Q: What does r²SCAN give for Zn₅Ga intermetallic (space group No. 189)?
A: The principal EFG component Vzz at the Ga site is 9.38 ×10²¹ V/m², the EFG asymmetry (Ga) is 0.00, the modulus of the gallium nuclear quadrupole coupling e²Qq/h is 38.8 MHz and the highest nuclear quadrupole resonance frequency of gallium is 19.4 MHz.

Q: What does r2SCAN+rVV10 give for AgTl₅Br₂Cl₄ (space group No. 38)?
A: The principal EFG component Vzz at the Ag site is -4.07 ×10²¹ V/m², the EFG asymmetry (Ag) is 0.40, the principal EFG component Vzz at the Br site is -6.12 ×10²¹ V/m², the EFG asymmetry (Br) is 0.75, the modulus of the bromine nuclear quadrupole coupling e²Qq/h is 45.6 MHz and the highest nuclear quadrupole resonance frequency of bromine is 24.9 MHz.

Task: estimate the r²SCAN result for U₂N₂Se (space group No. 164).
Answer: principal EFG component Vzz at the N site -0.43 ×10²¹ V/m², EFG asymmetry (N) 0.00, modulus of the nitrogen nuclear quadrupole coupling e²Qq/h 0.211 MHz, highest nuclear quadrupole resonance frequency of nitrogen 0.158 MHz, principal EFG component Vzz at the Se site 3.29 ×10²¹ V/m² and EFG asymmetry (Se) 0.00

Q: What does r²SCAN give for Cd₂CaTeO₆ (space group No. 14)?
A: The principal EFG component Vzz at the Ca site is -2.94 ×10²¹ V/m², the EFG asymmetry (Ca) is 0.96, the modulus of the calcium nuclear quadrupole coupling e²Qq/h is 2.90 MHz, the highest nuclear quadrupole resonance frequency of calcium is 0.559 MHz, the principal EFG component Vzz at the Cd site is -8.00 ×10²¹ V/m² and the EFG asymmetry (Cd) is 0.47.

Task: estimate the r²SCAN result for MoSrON₂ (space group No. 26).
Answer: principal EFG component Vzz at the Sr site -6.39 ×10²¹ V/m², EFG asymmetry (Sr) 0.71, modulus of the strontium nuclear quadrupole coupling e²Qq/h 47.1 MHz, highest nuclear quadrupole resonance frequency of strontium 7.52 MHz, principal EFG component Vzz at the Mo site -17.0 ×10²¹ V/m² and EFG asymmetry (Mo) 0.33

Q: What does r²SCAN give for NbNi₉Ga₂ intermetallic (space group No. 123)?
A: The principal EFG component Vzz at the Nb site is 1.92 ×10²¹ V/m², the EFG asymmetry (Nb) is 0.00, the modulus of the niobium nuclear quadrupole coupling e²Qq/h is 14.8 MHz, the highest nuclear quadrupole resonance frequency of niobium is 2.47 MHz, the principal EFG component Vzz at the Ga site is 0.27 ×10²¹ V/m² and the EFG asymmetry (Ga) is 0.00.

Q: What does r2SCAN+rVV10 give for KNa2TaS4 (space group Pmn21)?
A: The principal EFG component Vzz at the K site is 1.32 ×10²¹ V/m², the EFG asymmetry (K) is 0.53, the modulus of the potassium nuclear quadrupole coupling e²Qq/h is 1.93 MHz, the highest nuclear quadrupole resonance frequency of potassium is 1.01 MHz, the principal EFG component Vzz at the Na site is -1.24 ×10²¹ V/m² and the EFG asymmetry (Na) is 0.15.

Task: estimate the r²SCAN result for Sc₂Mg₂Au₃ intermetallic (space group No. 166).
Answer: principal EFG component Vzz at the Sc site -2.34 ×10²¹ V/m², EFG asymmetry (Sc) 0.00, modulus of the scandium nuclear quadrupole coupling e²Qq/h 12.5 MHz, highest nuclear quadrupole resonance frequency of scandium 2.67 MHz, principal EFG component Vzz at the Mg site 0.94 ×10²¹ V/m² and EFG asymmetry (Mg) 0.00

Task: estimate the r²SCAN result for the zirconium chromium antimonide Zr₅CrSb₂ (space group No. 140).
Answer: principal EFG component Vzz at the Cr site -0.62 ×10²¹ V/m², EFG asymmetry (Cr) 0.00, modulus of the chromium nuclear quadrupole coupling e²Qq/h 2.24 MHz, highest nuclear quadrupole resonance frequency of chromium 1.12 MHz, principal EFG component Vzz at the Sb site -12.7 ×10²¹ V/m² and EFG asymmetry (Sb) 0.97

Task: estimate the r²SCAN result for Ca2Ag5F12 (space group P-1).
Answer: principal EFG component Vzz at the Ca site 1.91 ×10²¹ V/m², EFG asymmetry (Ca) 0.92, modulus of the calcium nuclear quadrupole coupling e²Qq/h 1.89 MHz and highest nuclear quadrupole resonance frequency of calcium 0.368 MHz

Task: estimate the r²SCAN result for AgZrO₅As (space group No. 15).
Answer: principal EFG component Vzz at the Ag site -9.66 ×10²¹ V/m², EFG asymmetry (Ag) 0.78, principal EFG component Vzz at the Zr site -17.5 ×10²¹ V/m², EFG asymmetry (Zr) 0.26, modulus of the zirconium nuclear quadrupole coupling e²Qq/h 74.6 MHz and highest nuclear quadrupole resonance frequency of zirconium 22.1 MHz

Task: estimate the r²SCAN result for Ca₂CoGa₆ intermetallic (space group No. 164).
Answer: principal EFG component Vzz at the Ca site 1.25 ×10²¹ V/m², EFG asymmetry (Ca) 0.00, modulus of the calcium nuclear quadrupole coupling e²Qq/h 1.24 MHz, highest nuclear quadrupole resonance frequency of calcium 0.265 MHz, principal EFG component Vzz at the Co site -2.75 ×10²¹ V/m² and EFG asymmetry (Co) 0.00

Q: What does r²SCAN give for the holmium nickel germanide HoNiGe₃ (space group No. 65)?
A: The principal EFG component Vzz at the Ni site is -3.37 ×10²¹ V/m², the EFG asymmetry (Ni) is 0.12, the modulus of the nickel nuclear quadrupole coupling e²Qq/h is 13.2 MHz and the highest nuclear quadrupole resonance frequency of nickel is 6.61 MHz.

Task: estimate the r²SCAN result for ScFe₄Al₈ intermetallic (space group No. 139).
Answer: principal EFG component Vzz at the Sc site 1.10 ×10²¹ V/m², EFG asymmetry (Sc) 0.00, modulus of the scandium nuclear quadrupole coupling e²Qq/h 5.85 MHz, highest nuclear quadrupole resonance frequency of scandium 1.25 MHz, principal EFG component Vzz at the Fe site -2.49 ×10²¹ V/m² and EFG asymmetry (Fe) 0.10

Task: estimate the r²SCAN result for KSb₄F₁₃ (space group No. 82).
Answer: principal EFG component Vzz at the K site -2.63 ×10²¹ V/m², EFG asymmetry (K) 0.00, modulus of the potassium nuclear quadrupole coupling e²Qq/h 3.84 MHz, highest nuclear quadrupole resonance frequency of potassium 1.92 MHz, principal EFG component Vzz at the Sb site -36.6 ×10²¹ V/m² and EFG asymmetry (Sb) 0.11

Task: estimate the r²SCAN result for the yttrium copper oxide YCu₆O₈ (space group No. 225).
Answer: principal EFG component Vzz at the Y site -0.52 ×10²¹ V/m², EFG asymmetry (Y) 0.00, principal EFG component Vzz at the Cu site -0.96 ×10²¹ V/m², EFG asymmetry (Cu) 0.09, modulus of the copper nuclear quadrupole coupling e²Qq/h 5.12 MHz and highest nuclear quadrupole resonance frequency of copper 2.56 MHz

Task: estimate the r²SCAN result for Cs2LaCu3F12 (space group R-3m).
Answer: principal EFG component Vzz at the Cs site -0.24 ×10²¹ V/m², EFG asymmetry (Cs) 0.00, modulus of the cesium nuclear quadrupole coupling e²Qq/h 0.020 MHz, highest nuclear quadrupole resonance frequency of cesium 0.004 MHz, principal EFG component Vzz at the La site 21.2 ×10²¹ V/m² and EFG asymmetry (La) 0.00

Q: What does r²SCAN give for V₂PdPt₃ intermetallic (space group No. 25)?
A: The principal EFG component Vzz at the Pd site is 4.00 ×10²¹ V/m², the EFG asymmetry (Pd) is 0.42, the modulus of the palladium nuclear quadrupole coupling e²Qq/h is 63.9 MHz and the highest nuclear quadrupole resonance frequency of palladium is 18.6 MHz.

Q: What does r²SCAN give for Pt₁₂Cu₃Al intermetallic (space group No. 123)?
A: The principal EFG component Vzz at the Al site is -0.27 ×10²¹ V/m², the EFG asymmetry (Al) is 0.00, the modulus of the aluminum nuclear quadrupole coupling e²Qq/h is 0.953 MHz and the highest nuclear quadrupole resonance frequency of aluminum is 0.286 MHz.

Q: What does r²SCAN give for BiCd₂O₆P (space group No. 36)?
A: The principal EFG component Vzz at the P site is 0.85 ×10²¹ V/m² and the EFG asymmetry (P) is 0.61.

Q: What does r²SCAN give for HfMoCu intermetallic (space group No. 129)?
A: The principal EFG component Vzz at the Hf site is 6.44 ×10²¹ V/m², the EFG asymmetry (Hf) is 0.00, the modulus of the hafnium nuclear quadrupole coupling e²Qq/h is 525 MHz, the highest nuclear quadrupole resonance frequency of hafnium is 113 MHz, the principal EFG component Vzz at the Mo site is 1.74 ×10²¹ V/m² and the EFG asymmetry (Mo) is 0.00.

Q: What does r2SCAN+rVV10 give for the cesium zinc telluride Cs₂Zn₃Te₄ (space group No. 72)?
A: The principal EFG component Vzz at the Cs site is -2.22 ×10²¹ V/m², the EFG asymmetry (Cs) is 0.68, the modulus of the cesium nuclear quadrupole coupling e²Qq/h is 0.184 MHz, the highest nuclear quadrupole resonance frequency of cesium is 0.038 MHz, the principal EFG component Vzz at the Te site is 11.8 ×10²¹ V/m² and the EFG asymmetry (Te) is 0.97.

Task: estimate the r²SCAN result for the scandium osmium boride Sc₂Os₅B₄ (space group No. 55).
Answer: principal EFG component Vzz at the Sc site 3.96 ×10²¹ V/m², EFG asymmetry (Sc) 0.32, modulus of the scandium nuclear quadrupole coupling e²Qq/h 21.1 MHz and highest nuclear quadrupole resonance frequency of scandium 4.46 MHz

Q: What does r2SCAN+U give for the cesium thallium copper fluoride Cs₂TlCuF₆ (space group No. 139)?
A: The principal EFG component Vzz at the Cu site is -20.8 ×10²¹ V/m², the EFG asymmetry (Cu) is 0.00, the modulus of the copper nuclear quadrupole coupling e²Qq/h is 110 MHz and the highest nuclear quadrupole resonance frequency of copper is 55.2 MHz.

Q: What does r2SCAN+rVV10 give for Cs₅AsS₄Cl₂ (space group No. 38)?
A: The principal EFG component Vzz at the As site is 1.09 ×10²¹ V/m², the EFG asymmetry (As) is 0.01, the modulus of the arsenic nuclear quadrupole coupling e²Qq/h is 8.16 MHz, the highest nuclear quadrupole resonance frequency of arsenic is 4.08 MHz, the principal EFG component Vzz at the Cl site is -1.38 ×10²¹ V/m² and the EFG asymmetry (Cl) is 0.27.

Task: estimate the r²SCAN result for Ti₄BN₂ (space group No. 63).
Answer: principal EFG component Vzz at the B site 0.43 ×10²¹ V/m², EFG asymmetry (B) 0.52, modulus of the boron nuclear quadrupole coupling e²Qq/h 0.425 MHz, highest nuclear quadrupole resonance frequency of boron 0.222 MHz, principal EFG component Vzz at the N site -0.91 ×10²¹ V/m² and EFG asymmetry (N) 0.22

Task: estimate the r²SCAN result for PtAgZn₂ intermetallic (space group No. 123).
Answer: principal EFG component Vzz at the Ag site 3.69 ×10²¹ V/m², EFG asymmetry (Ag) 0.00, principal EFG component Vzz at the Zn site -1.41 ×10²¹ V/m², EFG asymmetry (Zn) 0.00, modulus of the zinc nuclear quadrupole coupling e²Qq/h 4.15 MHz and highest nuclear quadrupole resonance frequency of zinc 1.25 MHz

Q: What does r2SCAN+rVV10 give for RbAgRuCl6 (space group C2)?
A: The principal EFG component Vzz at the Ag site is -2.69 ×10²¹ V/m², the EFG asymmetry (Ag) is 0.22, the principal EFG component Vzz at the Ru site is 16.9 ×10²¹ V/m², the EFG asymmetry (Ru) is 0.86, the modulus of the ruthenium nuclear quadrupole coupling e²Qq/h is 188 MHz and the highest nuclear quadrupole resonance frequency of ruthenium is 50.9 MHz.

Task: estimate the r²SCAN result for NiAuZn₂ intermetallic (space group No. 139).
Answer: principal EFG component Vzz at the Ni site 0.85 ×10²¹ V/m², EFG asymmetry (Ni) 0.00, modulus of the nickel nuclear quadrupole coupling e²Qq/h 3.32 MHz, highest nuclear quadrupole resonance frequency of nickel 1.66 MHz, principal EFG component Vzz at the Zn site -2.34 ×10²¹ V/m² and EFG asymmetry (Zn) 0.00

Task: estimate the r²SCAN result for La₃Ni₇Al₂ intermetallic (space group No. 166).
Answer: principal EFG component Vzz at the Al site -2.39 ×10²¹ V/m², EFG asymmetry (Al) 0.00, modulus of the aluminum nuclear quadrupole coupling e²Qq/h 8.47 MHz and highest nuclear quadrupole resonance frequency of aluminum 2.54 MHz

Task: estimate the r²SCAN result for Y₃Mg₂Cu₃ intermetallic (space group No. 193).
Answer: principal EFG component Vzz at the Y site -3.13 ×10²¹ V/m², EFG asymmetry (Y) 0.16, principal EFG component Vzz at the Mg site 0.22 ×10²¹ V/m², EFG asymmetry (Mg) 0.00, modulus of the magnesium nuclear quadrupole coupling e²Qq/h 1.08 MHz and highest nuclear quadrupole resonance frequency of magnesium 0.323 MHz

Task: estimate the r2SCAN+rVV10 result for the potassium thallium telluride K₂TlTe₂ (space group No. 72).
Answer: principal EFG component Vzz at the K site -0.77 ×10²¹ V/m², EFG asymmetry (K) 0.74, modulus of the potassium nuclear quadrupole coupling e²Qq/h 1.12 MHz, highest nuclear quadrupole resonance frequency of potassium 0.608 MHz, principal EFG component Vzz at the Tl site -1.61 ×10²¹ V/m² and EFG asymmetry (Tl) 0.27